Computed values

Calculations on a missing Ga atom ($\mathrm{v_{Ga}}$) in InGaZnO$_{4}$ (P2/m, #10) (cation-ordered structure, total magnetic moment 0 μB for q = -1 and 1 μB for q = -2, metastable configuration at q = -1) with HSE06 hybrid DFT (remark: one charge is never the lowest (negative U); the same atoms are lower as another defect; a lower electronic state was found; such values missed their lab check) yield an E$_{rel}$ (q = -1, from the q = -2 geometry) of 0.71 eV, a mean number of phonons emitted (Huang–Rhys factor) on relaxing in charge state -1 from the charge -2 geometry of 23, an effective mode energy in charge state -1, one-dimensional -1/-2 configuration coordinate of 23 meV, an E$_{rel}$ (q = -2, from the q = -1 geometry) of 0.74 eV, a mean number of phonons emitted (Huang–Rhys factor) on relaxing in charge state -2 from the charge -1 geometry of 21 and an effective mode energy in charge state -2, one-dimensional -1/-2 configuration coordinate of 27 meV.

Calculations on a 5-layer stack of WSe2 in AbA CaC BcB CaC AbA stacking (stacking order: bottom → top, anions: uppercase) with DFT-LDA (remark: not checked against measurements) yield a mean electrostatic potential at the atomic positions in layer 2 referenced to that in layer 1 (bottom layer counted first) of 78.0 mV, a mean electrostatic potential at the atomic positions in layer 3 referenced to that in layer 2 (bottom layer counted first) of 63.5 mV, a mean electrostatic potential at the atomic positions in layer 4 referenced to that in layer 3 (bottom layer counted first) of -63.5 mV and a mean electrostatic potential at the atomic positions in layer 5 referenced to that in layer 4 (bottom layer counted first) of -78.0 mV.

With rev-vdW-DF2, we obtain for the dissociation of adsorbed BH$_{3}$ into adsorbed BH$_{2}$ and H on F-precovered Ir(111) (7.8 F atoms per nm²) (in-plane cell area 1.03 nm²) (remark: this method missed its lab check on clean surfaces' barriers; any barrier to entering the layer is left out; no saddle was found on the path) a highest energy on the proposed pathway, relative to the vapour-phase reactant of -2.60 eV.

With rev-vdW-DF2, we obtain for the surface step CNH$_{2}$* ⟶ NH$_{2}$* + C* on the silicon-terminated (112) facet of tetragonal MoSi$_{2}$ a stretched C-N bond length in the TS geometry (bond breaking) of 1.98 Å, a TS imaginary mode frequency with a frozen slab (absolute value) of 399 1/cm, a q$_{ads}$(TS), net Bader charge of -2.05 e and a ΔZPE‡ (forward) of -0.05 eV.

Calculations on tetragonal (P42/nmc) ZrO2 with Al on 6.25% of the cation sites and Ta on 6.25% of the cation sites (stress-free, one quasi-random Zr28Al2Ta2O64 cell) with GGA-PBEsol (remark: the same calculation in r2SCAN+rVV10 missed its lab check; the tetragonal cell is distorted, and is tetragonal only on average; the cell is held, and may deform if free; functionals disagree widely) yield a direction-averaged clamped-strain static permittivity of 99.0, an ε$_{min}$^S (static, smallest principal value) of 19.2, an intermediate principal clamped static permittivity ε^S of 54.4 and a largest eigenvalue of the static dielectric tensor at fixed strain of 223.3.

With GGA-PBEsol, we obtain for the bcc Mo(110) / MnP-type PtSi(010) junction (listed from the bottom up, matched at 14:3 surface cells, strained by up to 2.1%, each crystal's close-packed rows turned from the last one's by 6°) (remark: the same calculation in r2SCAN missed its lab check; an idealized interface) a work of adhesion between lower Mo and upper PtSi of 3.76 J m-2.

Calculations on the Co–C complex ($\mathrm{Co_{i}}$–$\mathrm{C_{Si}}$) in Si-I (charge 0, spin 1/2, about C2v symmetry, nucleus: Si with 4 Si at 2.33 to 2.40 Å and 1 Co at 2.34 Å, 2.34 Å from the atom with the most spin, mean of 2 alike) with DD-PBE0 on HSE06 geometries (remark: the isotropic part lacks core polarization) yield an isotropic hyperfine interaction with the ²⁹Si nucleus of -2.84 MHz and an axial spin-dipolar term b of the ²⁹Si A-tensor (A∥ = a$_{iso}$ + 2b) of -4.74 MHz.

With HSE06-D3(BJ) on r2SCAN+rVV10 geometries, we obtain for a 3-layer stack of MoS2 in AbA CaC AbA stacking (sites lettered from the bottom, anions in capitals) (remark: not checked against measurements) an electrostatic potential jump from the vacuum below to the vacuum above of 0.0 mV and a perpendicular 2D polarization P$_{⊥}$ (positive from bottom to top) of 0.000 pC/m.

Calculations on the electron-induced loss of a singly charged hydrogen cation from gas-phase SnH$_{2}$F$_{2}$ leaving neutral SnHF$_{2}$ and 2 free electrons with r2SCAN-D4//ωB97X-D3(BJ) (remark: not checked against measurements) yield a thermochemical onset at 0 K of 16.54 eV.

With RPBE ΔSCF on r2SCAN+rVV10 geometries, we obtain for a W atom (in F4W; bonded to 4 F, and to Mo of the surface) of the adsorbed product of the step WF5* → WF4* + F* (earlier: WF6 dissociates at its bond to F) on adsorbate-free Mo(110) (θ = 0.89 nm⁻²) (remark: not checked against measurements; the product may have lower forms; less sure for a transition metal in a compound) a tungsten 4f7/2 core-electron binding energy shift (ΔCEBE) from W bonded to 6 F in gaseous WF$_{6}$, after addition of the work function of the surface without adsorbate of -7.88 eV.

With ωB97M-V//r2SCAN+rVV10, we obtain for the reaction O-H* + BuCN → O-(BuCN·H)* (BuCN = pentanenitrile) on amorphous HfO2 with 6.7 OH per nm² (1.19 nm² cell) (remark: not checked against measurements; one patch of a glass that a learned potential made) a ΔE$_{rxn}$ (separated reactants → adsorbed products) of -1.19 eV.

Calculations on wurtzite AlN with 41.7% Sc on the cation sublattice ((0001) film, +1% epitaxial strain, one Al$_{28}$Sc$_{20}$N$_{48}$ SQS supercell, single-domain state) with GGA-PBEsol (remark: not checked against measurements; functionals disagree widely) yield a substrate-clamped piezoelectric constant d$_{33}$,f in the out-of-plane direction of 32.33 pm/V.

Calculations on the reaction Hf* + 4 F* + 2 Zn(C2H5)2(g) → Hf vacancy + HfF2(C2H5)2(g) + 2 ZnF(C2H5)(g) at a top Hf atom (originally bonded to 6 F) on (100) HfF$_{4}$ surface (surface area of 1.52 nm² per cell) with HSE06-D3(BJ)//r2SCAN+rVV10 (remark: r2SCAN+rVV10 missed its lab check on which materials etch) yield a ΔE$_{rxn}$ per atom removed (overall reaction) of 5.41 eV.

With r2SCAN+rVV10//rev-vdW-DF2, we obtain for the reaction RhO(hfac)* → Rh(hfac)* + O* on Rh(211) (hfac: hexafluoroacetylacetonate) (remark: this method puts whole depositions too far uphill; the slab's lower magnetic state isn't used) a reaction energy at infinite separation of the adsorbed species of 0.10 eV.

With r2SCAN meta-GGA, we obtain for a dangling bond on a Ga atom back-bonded to two As and one O, near the interface between Al$_{2}$O$_{3}$ and GaAs(001) terminated by Ga (0.8 Å into the GaAs from interface 1, the upper cation-terminated (001) face of GaAs against Al2O3, total charge +1, reaction: Ga-H + H on an anion → bare Ga + H2) (remark: one path at one site in one model; only H's modes are counted, with one too many at the saddle; not checked against measurements) a change in forward barrier height due to zero-point energy, for hydrogen of -0.090 eV, a zero-point energy contribution to the forward reaction barrier for deuterium of -0.064 eV, a zero-point energy correction to the reverse barrier for hydrogen of 0.017 eV, a ΔZPE‡_rev (D) of 0.012 eV, a ZPE correction to the reaction energy (H) of -0.107 eV and a zero-point vibrational energy (ZPVE) correction to the energy of reaction, deuterium case of -0.076 eV.

With B3LYP-D4/C-PCM with 12 explicit outer waters, we obtain for aqueous [CrF3(OH)(H2O)2]⁻ (octahedral, quartet) a mean bond length ⟨Cr–F⟩ of 1.924 Å, an average Cr–O distance to the hydroxo ligands of 1.939 Å, a mean Cr–O(aqua) distance of 2.064 Å, a number of hydrogen bonds donated to outer-sphere water molecules of 5 and a count of accepted hydrogen bonds from outer-sphere water of 8.